Relaxed structures from a DFT study of O on Sb's site at the Al core of the 90° Shockley partial in AlSb (F-43m)

They can include metastable forms and reference structures, such as a clean host or a free molecule. Learned potentials proposed many of the starting structures, and made any amorphous part.

The defect in the dipole's cell (Al288OSb287, charge +1), relaxed in r2SCAN:
576
Lattice="21.3824 -21.4636 0.0156 23.9224 21.4636 -0.0279 0 0 17.4789" pbc="T T T"
Sb 22.271 -18.332 0.014
Al 24.774 -17.431 0.015
Sb 24.647 -14.755 0.009
Sb 17.076 -14.744 0.012
Al 19.608 -13.851 0.014
Sb 11.954 -11.181 0.025
Sb 19.567 -11.169 0.01
Al 22.095 -10.281 0.007
Sb 22.127 -7.6 0.008
Sb 29.624 -7.615 0
Al 32.137 -6.758 0.022
Al 9.368 -6.68 0.02
Al 24.653 -6.703 0.004
Sb 32.194 -4.08 0.023
Sb 9.273 -3.999 0.023
Sb 24.779 -4.023 0.003
Al 4.174 -3.123 0.016
Al 19.795 -3.137 0
Al 27.307 -3.117 -0.005
Al 1.243 0.458 0.026
Sb 22.967 3.123 -0.005
Sb 38.591 3.093 0.014
Al 25.519 4.039 -0.003
Al 41.121 4.041 -0.009
Sb 33.319 6.649 0.037
Sb 18.126 6.714 0.005
Sb 25.668 6.71 0
Al 20.656 7.579 -0.002
Al 28.21 7.597 0.007
Al 35.867 7.573 0.004
Sb 13.217 10.292 -0.012
Sb 20.697 10.256 0.005
Sb 28.255 10.278 0.003
Al 15.723 11.148 0.028
Al 23.206 11.17 -0.003
Al 30.79 11.172 0.017
Sb 23.18 13.851 -0.006
Sb 30.766 13.858 0
Al 18.188 14.686 -0.008
Al 25.692 14.753 -0.008
Sb 25.582 17.432 -0.017
Al 20.551 18.322 -0.017
Sb 3.795 -0.453 0.093
Al 8.682 0.431 0.077
Al 33.291 3.946 0.091
Sb 15.694 13.802 0.074
Al 34.714 -3.274 0.216
Al 14.994 0.344 0.349
Sb 35.247 -0.664 0.737
Al 12.659 0.737 1.429
Al 14.695 4.127 1.624
Sb 37.894 -0.658 1.934
Sb 12.163 3.308 1.924
Sb 13.312 -3.922 2.024
Sb 19.048 3.15 2.048
Al 13.254 -6.627 2.122
Sb 31.337 -0.505 2.131
Al 26.459 0.462 2.107
Al 21.638 4.03 2.112
Al 7.099 4.081 2.142
Sb 14.517 6.745 2.112
Al 9.484 7.641 2.113
Sb 18.501 -18.316 2.195
Al 21.02 -17.417 2.201
Sb 20.883 -14.744 2.197
Sb 28.379 -14.723 2.168
Al 15.758 -13.892 2.199
Al 23.398 -13.854 2.193
Sb 15.75 -11.189 2.192
Sb 23.35 -11.179 2.19
Sb 30.835 -11.173 2.167
Al 33.352 -10.353 2.191
Al 18.294 -10.287 2.2
Al 25.859 -10.277 2.192
Al 10.687 -10.244 2.214
Sb 33.34 -7.708 2.194
Sb 18.333 -7.596 2.206
Sb 25.883 -7.604 2.189
Sb 10.699 -7.531 2.203
Al 20.877 -6.707 2.196
Al 28.396 -6.724 2.184
Sb 5.49 -4 2.209
Sb 21.009 -4.024 2.202
Sb 28.491 -4.047 2.182
Al 38.26 -3.3 2.193
Al 15.959 -3.153 2.163
Al 31.003 -3.182 2.204
Al 8.015 -3.05 2.245
Al 23.554 -3.115 2.185
Sb 23.898 -0.447 2.168
Al 19.027 0.466 2.183
Al 42.801 0.481 2.154
Sb 4.638 3.117 2.185
Sb 26.798 3.128 2.167
Al 37.183 3.896 2.198
Al 29.387 3.996 2.182
Sb 37.133 6.614 2.182
Sb 21.889 6.694 2.179
Sb 29.49 6.684 2.185
Al 24.412 7.605 2.18
Al 32.049 7.559 2.231
Al 16.978 7.672 2.192
Sb 16.981 10.311 2.212
Sb 24.467 10.284 2.183
Sb 32.082 10.266 2.201
Al 19.481 11.179 2.191
Al 26.991 11.187 2.185
Sb 19.436 13.843 2.19
Sb 26.973 13.87 2.181
Al 21.927 14.75 2.18
Al 29.499 14.78 2.187
Sb 21.806 17.422 2.169
Al 24.295 18.334 2.166
Sb 23.94 21.006 2.172
Al 35.831 -6.85 2.304
Sb 16.57 -0.532 2.272
Al 5.114 0.458 2.255
Sb 34.527 3.038 2.327
Sb 35.794 -4.2 2.431
Sb 7.716 -0.376 2.417
Al 33.784 0.458 2.661
Sb 12.78 -0.389 3.917
Sb 15.542 3.132 4.085
Al 38.909 0.461 4.239
Al 10.874 4.141 4.212
Sb 14.504 -7.529 4.344
Al 12.153 -2.999 4.252
Sb 27.579 -0.457 4.332
Sb 41.497 -0.455 4.279
Al 30.086 0.457 4.259
Sb 22.927 3.139 4.308
Sb 8.363 3.256 4.311
Al 18.031 4.006 4.347
Al 25.499 4.033 4.331
Al 41.118 4.032 4.348
Sb 10.75 6.783 4.277
Al 13.262 7.578 4.324
Sb 13.237 10.24 4.347
Al 20.551 18.34 4.347
Sb 22.28 -18.329 4.386
Al 24.783 -17.43 4.386
Sb 17.074 -14.754 4.379
Sb 24.645 -14.76 4.378
Al 19.608 -13.86 4.382
Al 27.145 -13.866 4.371
Sb 11.955 -11.19 4.391
Sb 19.57 -11.179 4.381
Sb 27.085 -11.2 4.373
Al 22.098 -10.288 4.377
Al 29.588 -10.328 4.36
Al 14.485 -10.24 4.368
Sb 29.577 -7.675 4.37
Sb 22.131 -7.608 4.375
Al 32.097 -6.896 4.38
Al 17.069 -6.674 4.39
Al 24.652 -6.704 4.373
Al 9.448 -6.549 4.393
Sb 32.089 -4.261 4.368
Sb 39.486 -4.097 4.406
Sb 17.165 -3.984 4.41
Sb 24.773 -4.027 4.368
Sb 9.479 -3.813 4.393
Al 4.148 -3.132 4.384
Al 19.749 -3.095 4.371
Al 27.296 -3.13 4.364
Sb 3.788 -0.46 4.379
Sb 20.119 -0.425 4.431
Al 1.263 0.465 4.358
Al 15.278 0.452 4.378
Al 22.679 0.466 4.376
Sb 30.643 3.092 4.394
Sb 38.568 3.119 4.365
Sb 33.313 6.639 4.444
Sb 18.163 6.685 4.361
Sb 25.676 6.712 4.358
Al 20.664 7.591 4.369
Al 28.219 7.61 4.362
Al 35.866 7.561 4.376
Sb 20.711 10.261 4.369
Sb 28.28 10.301 4.364
Al 15.732 11.123 4.408
Al 23.213 11.174 4.371
Al 30.819 11.22 4.376
Sb 15.713 13.768 4.449
Sb 23.178 13.85 4.365
Sb 30.834 13.927 4.365
Al 18.188 14.698 4.386
Al 25.687 14.749 4.363
Sb 25.565 17.424 4.353
Al 33.275 3.934 4.512
Al 34.507 -3.301 4.609
Al 8.835 0.649 4.701
Sb 34 -0.681 5.148
Al 11.19 0.648 5.785
Sb 31.341 -0.674 6.315
Sb 11.951 3.156 6.415
Al 14.437 4.024 6.409
Sb 15.77 -11.152 6.549
Sb 30.849 -11.192 6.537
Al 13.251 -6.595 6.542
Sb 21.011 -4.014 6.546
Sb 13.304 -3.88 6.53
Al 30.955 -3.307 6.543
Al 23.556 -3.109 6.55
Sb 37.898 -0.507 6.473
Al 26.433 0.485 6.534
Al 42.786 0.465 6.47
Sb 4.667 3.132 6.542
Sb 19.24 3.117 6.542
Sb 26.76 3.149 6.533
Al 21.762 4.021 6.538
Al 29.338 4.03 6.544
Al 7.154 4.074 6.536
Sb 14.462 6.687 6.515
Sb 21.909 6.698 6.55
Al 9.509 7.613 6.492
Al 24.426 7.604 6.548
Sb 26.968 13.858 6.545
Al 21.925 14.752 6.548
Al 29.49 14.759 6.545
Sb 21.808 17.431 6.536
Al 24.3 18.343 6.538
Sb 23.967 21.021 6.516
Sb 18.483 -18.328 6.563
Al 21.011 -17.431 6.574
Sb 20.876 -14.754 6.571
Sb 28.395 -14.73 6.562
Al 23.394 -13.866 6.567
Al 15.8 -13.842 6.564
Sb 23.341 -11.188 6.566
Al 33.366 -10.369 6.556
Al 18.31 -10.268 6.564
Al 25.851 -10.293 6.557
Al 10.69 -10.24 6.574
Sb 33.345 -7.711 6.577
Sb 18.347 -7.585 6.562
Sb 25.863 -7.623 6.561
Sb 10.704 -7.525 6.573
Al 28.378 -6.764 6.559
Al 35.84 -6.846 6.642
Al 20.886 -6.694 6.554
Sb 28.44 -4.097 6.559
Sb 5.47 -4.028 6.558
Al 38.221 -3.189 6.567
Al 7.983 -3.064 6.563
Al 15.91 -3.019 6.599
Sb 23.907 -0.442 6.553
Al 4.903 0.452 6.605
Al 18.813 0.462 6.614
Al 37.275 4.018 6.584
Sb 29.474 6.711 6.557
Sb 37.19 6.703 6.559
Al 16.956 7.585 6.553
Al 32.029 7.594 6.597
Sb 16.972 10.246 6.583
Sb 24.475 10.282 6.551
Sb 32.077 10.292 6.568
Al 19.472 11.143 6.556
Al 26.997 11.178 6.55
Sb 19.443 13.807 6.556
Sb 35.806 -4.194 6.72
Sb 7.388 -0.442 6.664
Sb 34.729 3.091 6.704
Sb 16.202 -0.339 6.75
Al 35.467 0.506 7.024
Sb 11.164 -0.434 8.297
Al 11.792 -3.033 8.625
Al 39.153 0.449 8.605
Al 30.336 0.46 8.614
Al 10.798 4.097 8.632
Sb 24.663 -14.758 8.748
Al 27.154 -13.828 8.738
Sb 27.11 -11.163 8.739
Al 14.494 -10.258 8.736
Al 22.094 -10.272 8.748
Al 29.624 -10.299 8.728
Sb 14.534 -7.56 8.707
Sb 22.122 -7.588 8.749
Sb 29.631 -7.629 8.74
Al 17.085 -6.673 8.744
Al 24.648 -6.694 8.744
Sb 39.478 -4.125 8.724
Sb 17.209 -3.989 8.742
Sb 24.769 -4.01 8.743
Al 19.78 -3.116 8.74
Al 27.298 -3.108 8.735
Sb 20.147 -0.456 8.731
Sb 41.66 -0.464 8.688
Sb 27.74 -0.445 8.66
Al 22.674 0.467 8.721
Sb 8.353 3.119 8.721
Sb 22.994 3.133 8.735
Sb 30.657 3.119 8.712
Sb 15.618 3.276 8.727
Al 25.532 4.041 8.736
Al 41.121 4.042 8.732
Al 18.107 4.09 8.736
Sb 10.739 6.745 8.677
Sb 18.204 6.743 8.745
Sb 25.674 6.716 8.74
Al 13.244 7.577 8.71
Al 20.702 7.625 8.738
Al 28.212 7.601 8.747
Al 35.864 7.578 8.743
Sb 13.231 10.23 8.723
Sb 20.728 10.29 8.745
Sb 28.26 10.283 8.743
Al 23.231 11.194 8.736
Sb 23.192 13.869 8.734
Sb 30.77 13.862 8.739
Al 18.186 14.677 8.731
Al 25.702 14.765 8.732
Sb 25.59 17.442 8.723
Al 20.549 18.318 8.723
Sb 22.3 -18.331 8.753
Al 24.812 -17.433 8.752
Sb 17.077 -14.742 8.752
Al 19.609 -13.847 8.756
Sb 11.954 -11.174 8.763
Sb 19.567 -11.164 8.754
Al 32.147 -6.782 8.759
Al 9.369 -6.668 8.76
Sb 32.198 -4.098 8.762
Sb 9.277 -3.988 8.763
Al 4.182 -3.113 8.757
Sb 3.803 -0.445 8.843
Al 8.678 0.429 8.811
Al 1.249 0.458 8.771
Sb 38.591 3.092 8.754
Al 33.277 3.949 8.83
Sb 33.315 6.653 8.776
Al 15.726 11.121 8.767
Al 30.794 11.176 8.757
Sb 15.695 13.78 8.814
Al 34.712 -3.277 8.955
Al 15.097 0.687 9.051
Sb 35.245 -0.666 9.477
Al 12.745 0.648 10.148
Sb 37.892 -0.662 10.673
Sb 13.317 -3.888 10.762
Sb 11.978 3.158 10.815
Sb 18.508 -18.316 10.93
Al 21.03 -17.418 10.933
Sb 20.889 -14.746 10.932
Sb 28.394 -14.727 10.913
Al 15.757 -13.886 10.936
Al 23.404 -13.855 10.927
Sb 15.749 -11.181 10.928
Sb 23.353 -11.178 10.924
Sb 30.849 -11.198 10.912
Al 33.37 -10.392 10.932
Al 18.29 -10.27 10.938
Al 25.864 -10.28 10.924
Sb 33.348 -7.738 10.931
Sb 18.325 -7.574 10.944
Sb 25.885 -7.605 10.922
Sb 10.706 -7.521 10.941
Al 20.871 -6.691 10.937
Al 28.397 -6.724 10.916
Al 13.257 -6.596 10.859
Sb 5.501 -3.989 10.949
Sb 20.996 -4.006 10.944
Sb 28.49 -4.045 10.914
Al 38.259 -3.305 10.931
Al 31.003 -3.183 10.934
Al 23.543 -3.103 10.927
Al 15.952 -3.04 10.91
Sb 31.335 -0.505 10.863
Sb 23.886 -0.433 10.912
Al 26.449 0.471 10.85
Al 42.802 0.48 10.894
Sb 4.673 3.123 10.934
Sb 19.271 3.125 10.924
Sb 26.779 3.137 10.929
Al 37.18 3.898 10.934
Al 21.777 4.036 10.933
Al 29.374 3.999 10.93
Al 7.144 4.08 10.902
Sb 37.132 6.617 10.919
Sb 21.916 6.709 10.927
Sb 29.488 6.688 10.927
Sb 14.473 6.78 10.932
Al 9.508 7.611 10.871
Al 16.977 7.617 10.934
Al 24.429 7.62 10.926
Sb 16.98 10.27 10.949
Sb 24.48 10.298 10.925
Sb 32.084 10.27 10.942
Al 19.474 11.17 10.929
Al 27.002 11.197 10.926
Sb 19.433 13.836 10.93
Sb 26.982 13.88 10.921
Al 21.925 14.747 10.92
Al 29.507 14.79 10.926
Sb 21.806 17.42 10.909
Al 24.295 18.334 10.905
Sb 23.942 21.006 10.915
Al 10.69 -10.235 10.953
Al 35.832 -6.857 11.038
Al 8.028 -3.034 10.99
Sb 16.536 -0.413 11.012
Al 5.137 0.463 11.004
Al 19.033 0.455 10.955
Al 14.411 4.143 10.975
Al 32.048 7.562 10.972
Sb 34.522 3.041 11.062
Sb 35.793 -4.206 11.167
Sb 7.746 -0.356 11.178
Al 33.781 0.46 11.396
Sb 12.776 -0.409 12.688
Al 12.158 -3.007 13.008
Sb 41.495 -0.456 13.016
Al 30.087 0.457 12.994
Al 38.908 0.461 12.975
Sb 22.282 -18.329 13.121
Al 24.785 -17.429 13.121
Sb 17.074 -14.753 13.113
Sb 24.647 -14.76 13.115
Al 19.608 -13.859 13.114
Al 27.146 -13.865 13.109
Sb 11.957 -11.187 13.129
Sb 19.571 -11.179 13.11
Sb 27.086 -11.199 13.107
Al 22.098 -10.287 13.109
Al 29.589 -10.327 13.09
Al 14.486 -10.233 13.105
Sb 29.577 -7.673 13.101
Sb 22.132 -7.608 13.107
Sb 14.503 -7.52 13.079
Al 32.098 -6.896 13.105
Al 24.652 -6.704 13.105
Al 9.45 -6.552 13.132
Al 17.063 -6.649 13.13
Sb 32.089 -4.26 13.098
Sb 39.486 -4.097 13.144
Sb 24.774 -4.028 13.101
Sb 17.156 -3.949 13.142
Sb 9.483 -3.819 13.138
Al 4.152 -3.129 13.121
Al 19.749 -3.092 13.131
Al 27.296 -3.129 13.098
Sb 3.799 -0.457 13.121
Sb 27.579 -0.456 13.067
Al 1.27 0.466 13.098
Al 22.688 0.467 13.139
Sb 30.643 3.092 13.133
Sb 38.568 3.12 13.098
Sb 8.357 3.287 13.133
Al 18.03 4.007 13.098
Al 25.502 4.035 13.125
Al 41.118 4.032 13.079
Al 10.892 4.098 13.082
Sb 18.161 6.687 13.123
Sb 25.678 6.715 13.109
Sb 10.754 6.752 13.056
Al 13.247 7.591 13.13
Al 20.662 7.593 13.105
Al 28.221 7.611 13.109
Al 35.867 7.563 13.114
Sb 13.231 10.25 13.132
Sb 20.71 10.263 13.109
Sb 28.282 10.302 13.107
Al 15.73 11.122 13.135
Al 23.214 11.176 13.109
Al 30.82 11.22 13.117
Sb 23.179 13.852 13.105
Sb 30.835 13.927 13.105
Al 18.187 14.698 13.125
Al 25.688 14.751 13.102
Sb 25.568 17.426 13.092
Al 20.551 18.34 13.086
Sb 20.131 -0.425 13.202
Al 15.254 0.468 13.168
Sb 22.932 3.14 13.163
Al 33.275 3.935 13.25
Sb 33.314 6.64 13.183
Sb 15.712 13.768 13.183
Al 34.507 -3.3 13.342
Sb 15.53 3.156 13.279
Al 8.871 0.69 13.471
Sb 34 -0.68 13.881
Al 11.241 0.693 14.558
Sb 31.343 -0.674 15.049
Sb 37.9 -0.504 15.211
Al 42.785 0.467 15.205
Al 9.494 7.634 15.235
Sb 18.477 -18.328 15.298
Al 21.003 -17.43 15.304
Sb 20.872 -14.754 15.304
Sb 28.379 -14.714 15.314
Al 23.39 -13.866 15.301
Al 15.801 -13.844 15.3
Sb 15.771 -11.156 15.284
Sb 23.339 -11.189 15.299
Sb 30.838 -11.174 15.277
Al 18.312 -10.276 15.294
Al 25.848 -10.292 15.29
Al 33.345 -10.324 15.305
Al 10.691 -10.247 15.314
Sb 33.336 -7.675 15.318
Sb 18.35 -7.594 15.286
Sb 25.864 -7.623 15.294
Sb 10.702 -7.534 15.312
Al 28.377 -6.762 15.29
Al 20.89 -6.708 15.293
Al 13.252 -6.615 15.287
Sb 28.441 -4.097 15.292
Sb 5.468 -4.031 15.298
Sb 21.023 -4.03 15.287
Sb 13.3 -3.904 15.282
Al 30.956 -3.307 15.275
Al 38.222 -3.185 15.305
Al 7.984 -3.074 15.3
Al 23.567 -3.121 15.291
Sb 23.926 -0.457 15.3
Al 4.918 0.452 15.348
Al 26.447 0.478 15.278
Sb 4.634 3.129 15.295
Sb 26.782 3.142 15.297
Sb 12.137 3.162 15.29
Al 29.353 4.028 15.293
Al 37.278 4.018 15.32
Al 7.102 4.09 15.311
Sb 14.477 6.689 15.336
Sb 21.886 6.692 15.295
Sb 29.479 6.709 15.3
Sb 37.192 6.702 15.296
Al 16.947 7.636 15.299
Al 24.414 7.596 15.293
Al 32.032 7.592 15.339
Sb 16.969 10.283 15.32
Sb 24.465 10.275 15.293
Sb 32.077 10.29 15.309
Al 19.474 11.152 15.294
Al 26.99 11.173 15.291
Sb 19.445 13.814 15.296
Sb 26.964 13.853 15.285
Al 21.927 14.755 15.288
Al 29.488 14.755 15.284
Sb 21.809 17.433 15.275
Al 24.3 18.344 15.276
Sb 23.965 21.021 15.251
Al 35.839 -6.838 15.376
Al 15.906 -3.061 15.364
Sb 7.413 -0.447 15.402
Al 18.831 0.475 15.38
Sb 34.733 3.09 15.439
Sb 19.032 3.154 15.405
Al 21.636 4.026 15.355
Sb 35.806 -4.187 15.456
Sb 16.227 -0.356 15.512
Al 14.683 4.051 15.748
Al 35.468 0.505 15.761
Sb 11.182 -0.447 17.045
Al 39.154 0.452 17.343
Al 10.757 4.127 17.332
Sb 14.536 -7.581 17.448
Al 11.792 -3.057 17.376
Sb 27.754 -0.455 17.401
Sb 41.661 -0.461 17.426
Al 30.347 0.454 17.354
O 15.63 3.868 17.437
Sb 10.732 6.778 17.412
Al 27.133 -13.814 17.482
Sb 27.097 -11.151 17.481
Al 14.496 -10.274 17.476
Al 29.609 -10.281 17.464
Al 17.094 -6.717 17.478
Sb 39.479 -4.118 17.464
Sb 17.232 -4.039 17.473
Sb 20.165 -0.475 17.471
Al 22.687 0.455 17.46
Sb 8.335 3.119 17.465
Sb 30.677 3.112 17.452
Al 17.512 4.107 17.457
Al 13.231 7.654 17.46
